Computed values

Crystal & Space group & Method & Remark & Electron effective mass [electron masses] \\
\hline
potassium gold bromide K3Au2Br & P4/mmm, no. 123 & HLE16 & - & 0.45 \\
SnSi5C6 & P31m, no. 157 & GFN1-xTB (tight binding) & - & 0.61 \\
Cu2B2STe3 & C2 & r2SCAN+D3(BJ) & - & 0.40 \\
Li7O2Cl3 & I4/mmm, no. 139 & vdW-DF3-opt1 & - & 0.55 \\
Ag2GaAlS4 & I-4 & LDA & - & 0.17 \\
CaAu2SiSTe3 & Cm, no. 8 & PBEsol & - & 0.10 \\
gold thallium bismuth chloride Au2TlBiCl6 & R-3, no. 148 & PBEsol & - & 0.44 \\
lithium aluminum disulfide & P63/mmc, no. 194 & mBEEF & - & 0.50 \\
AgAlSiSe4 & I-4, no. 82 & PBEsol+SOC & - & 0.19 \\
Cd6S2Te3Se & P1, no. 1 & HSE06 & - & 0.12 \\
barium strontium sulfide BaSr3S4 & Cmmm, no. 65 & r2SCAN & doubtful & 0.43 \\
In2GaAl3P6 & P3m1 & SOGGA & doubtful & 0.17 \\
CaZn4Te5 & I-4m2 & PBEsol & - & 0.11 \\
RbKCl2 & Fm-3m & PBEsol & - & 0.37 \\
InGaAl3Sb5 & Imm2 & PBEsol & - & 0.06 \\
Mg2SiTeSe3 & Cm & r2SCAN & - & 0.76 \\